DFT results

PBEsol predicts that F at the Σ11 (113)[1$\bar{1}$0] STGB in bcc Mo (solute concentration at the boundary of 1 atom/0.99 nm²) (remark: the same calculation in r2SCAN missed its lab check) has an E$_{seg}$ at the most favorable segregation site, relative to a substitutional site in bulk Mo (negative if bound) of -2.60 eV.
r²SCAN predicts that Re at the Mo(110)/Ru(0001) coincidence interface (substituting on the most compressed Mo site, one solute atom per 1.05 nm², matched at 15:16 surface cells, rotated by 24.7°, Ru strained by 3% and 0.9%) (remark: not checked against measurements; an idealized interface, with no sites tried inside the Ru) has a segregation energy from substitutional solution in bulk molybdenum (negative when the solute is bound) of -0.11 eV.
r²SCAN predicts that P at the coincidence interface of Mo(110) with Si-terminated 3C-SiC(111) (substituting on the most open Mo site, one solute atom per 0.84 nm², matched at 6:5 surface cells, rotated by 19.5°, SiC strained by 2.3% and 0.2%) (remark: not checked against measurements; an idealized interface, with no sites tried inside the SiC; the solute relaxes over 1 Å off that site) has a segregation energy from substitutional solution in bulk molybdenum (negative when the solute is bound) of -0.40 eV.
r²SCAN predicts that Ti at the coincidence boundary between Mo (110) and TiN (001) (solute replacing Mo, d = 3.2 Å from the interface plane, solute density 1/0.84 nm⁻², coincidence cell 12:10, twist 26.2°, ε(TiN) = -1.9%, -4.1%) (remark: not checked against measurements; an idealized interface, with no sites tried inside the TiN) has a segregation energy from substitutional solution in bulk molybdenum (negative when the solute is bound) of 0.20 eV.
PBEsol predicts that F at the coincidence interface of Mo(110) with bcc Ta(110) (one solute atom per 0.63 nm², matched at 9:8 surface cells, rotated by 19.5°, Ta strained by 1.1% and 1.1%) (remark: not checked against measurements; an idealized interface, with no sites tried inside the Ta; an atom of the conductor has entered the other material; a lower, rearranged form isn't counted) has an E$_{seg}$ at the most favorable segregation site, relative to a substitutional site in bulk Mo (negative if bound) of -2.03 eV.
RPBE gives interfacial Nb in the Mo(110)/SiO$_2$(0001) coincidence interface (crystalline SiO$_2$, α-quartz structure, O-terminated) (solute coverage 1 atom per 1.19 nm², 17:6 coincidence cell, 4.7° rotation, SiO$_2$ strained -0.9% and -4.3%) (remark: not checked against measurements; an idealized interface, with no sites tried inside the SiO2; the partner has distorted) an E$_{seg}$ at the most favorable segregation site, relative to a substitutional site in bulk Mo (negative if bound) of -0.62 eV.
r²SCAN gives sulfur at the coincidence-lattice interface of molybdenum (110) with the aluminum-terminated (0001) face of α-phase Al$_2$O$_3$ (solute at the most stable interstitial site, one per 0.77 nm², 11:4 coincidence cell, 7.1° rotation, Al$_2$O$_3$ strained by 2.4% and -3.9%) (remark: not checked against measurements; an idealized interface, with no sites tried inside the Al2O3; the cell's two interfaces act on each other across the thin layer) a segregation energy from substitutional solution in bulk molybdenum (negative when the solute is bound) of -2.85 eV.
r²SCAN gives niobium at the coincidence-lattice interface between Mo(110) and the N-terminated (000$\bar{1}$) face of wurtzite-structure AlN (on the highest-compression Mo site, 1 solute per 0.84 nm², 6:5 surface-cell ratio, 19.5° in-plane rotation, AlN under 1.4% and -0.6% strain) (remark: not checked against measurements; an idealized interface, with no sites tried inside the AlN) a segregation energy from substitutional solution in bulk molybdenum (negative when the solute is bound) of -0.24 eV.